First-principles data

RhAl3 intermetallic (space group No. 221), neutral vacant rhodium site, supercell of 32 atoms by DFT (PBE) -> density of electronic states g(E) within roughly 0.4 eV on either side of the Fermi level 0.330 states/eV per atom
SrCa2Cu3O6 (strontium calcium copper oxide) (space group No. 10), nitrogen substituting for oxygen (site 1 of 2), sublattice concentration 1/12 by PBE+D3 -> density of electronic states g(E) within roughly 0.4 eV on either side of the Fermi level 0.315 states/eV per atom
MoTaSe2Te2 (space group No. 187), phosphorus substituting for selenium, 25% P-doped by DFT-LDA (remark: doubtful: the cells may differ in a second way, such as a distortion that only some of them made, so their differences needn't come from the stated change) -> density of electronic states g(E) within roughly 0.4 eV on either side of the Fermi level 0.515 states/eV per atom
Sr16GaHg15 (space group Fm-3m) by PW91 -> density of electronic states g(E) within roughly 0.4 eV on either side of the Fermi level 0.672 states/eV per atom
PdAu intermetallic (space group No. 166), silver substituting for gold, +0.8% biaxial strain in the (0001) plane (cubic {111}), 12.5% Ag substitution by vdW-DF-C09 (remark: doubtful) -> density of electronic states g(E) within roughly 0.4 eV on either side of the Fermi level 0.620 states/eV per atom
Ga3AsSb2 (space group No. 156), magnesium substituting for gallium (next to 3 As and 1 Sb), sublattice concentration 1/12 by DFT (PBE) -> density of electronic states g(E) within roughly 0.4 eV on either side of the Fermi level 0.146 states/eV per atom
AlGaP2 (aluminum gallium phosphide) (space group No. 123) by DFT (PBE) -> density of electronic states g(E) within roughly 0.4 eV on either side of the Fermi level 0.409 states/eV per atom
HfTi2N3 (hafnium titanium nitride) (space group No. 164), tin substituting for hafnium, sublattice concentration 1/4 by RPBE -> density of electronic states g(E) within roughly 0.4 eV on either side of the Fermi level 0.380 states/eV per atom
Ti4NbN5 (titanium niobium nitride) (space group No. 166) by DFT (PBE) -> density of electronic states g(E) within roughly 0.4 eV on either side of the Fermi level 0.441 states/eV per atom
GaIn3As2Sb2 (space group No. 6), neutral vacant indium site (site 2 of 3), supercell of 32 atoms by LAK -> density of electronic states g(E) within roughly 0.4 eV on either side of the Fermi level 0.197 states/eV per atom
TaVSe8 (tantalum vanadium selenide) (space group No. 89) by DFT (r2SCAN) -> density of electronic states g(E) within roughly 0.4 eV on either side of the Fermi level 0.282 states/eV per atom
L11 CuNi, gold substituting for copper, 25% Au-doped by DFT (PBEsol) -> density of electronic states g(E) within roughly 0.4 eV on either side of the Fermi level 1.188 states/eV per atom, largest local spin magnetic moment μ_spin 0.283 Bohr magnetons